## dried amorphous SiO2, with strained, exposed Si and 1.4 free OH per nm², reaction O-H* + SiH3(NiPr2) → O-SiH3* + HNiPr2 (first ligand exchange), 1.45 nm² supercell
r²SCAN+rVV10 results
remark: this method missed its lab check on barriers; a more strongly bound state lies off this path; may bind too strongly, as part of the slab is held; one patch of a glass that a learned potential made; the gas binds more strongly elsewhere, from where a barrier would be higher
reaction barrier with respect to the adsorbed initial state: 0.28 eV

## hydrogen-passivated silicon (110) surface, reaction H* + H* → H2(g) (recombinative desorption) at two top atoms that face each other across a trough (Si-H and Si-H), 1.25 nm² surface cell
rev-vdW-DF2//r²SCAN+rVV10 results
remark: r2SCAN+rVV10 missed its lab check on barriers
Ea: 2.30 eV
Eb,rev referenced to the adsorbed products: 0.10 eV

## Ge(111), with one H on each top Ge atom, etch step (*Ge)GeH2(OH) + H2O(g) → *GeH + GeH2(OH)2(g) (H2O breaking the last Ge-Ge back bond), 1.25 nm² cell
HSE06-D3(BJ)//r²SCAN+rVV10 with a ωB97M-V cluster correction results
remark: r2SCAN+rVV10 missed its lab check on barriers
activation energy Ea with respect to the adsorbed reactant state: 1.66 eV
relative TS energy (separated reactants = 0): 1.37 eV
reverse activation barrier with respect to the adsorbed final state: 1.27 eV

## β-Si3N4(0001) terminated with 6.0 NH2 and 6.0 NH groups per nm², reaction N-SiH2(NEt2)* + NH2 → N-SiH(NH2)(NEt2)* + H (ligand's substitution by a radical; following N-H* + SiH2(NEt2)2 → N-SiH2(NEt2)* + HNEt2; the grafted Si is bonded to one NH of the surface), 1.50 nm² surface cell
HSE06-D3(BJ)//r²SCAN+rVV10 with a ωB97M-V cluster correction results
remark: not checked against measurements; a barrierless path may exist; a higher saddle may lie on the way; a lower path may exist; an electron probably moves on adsorption; the surface has already gained unpaired spins
energy barrier measured from the adsorbed state: 0.59 eV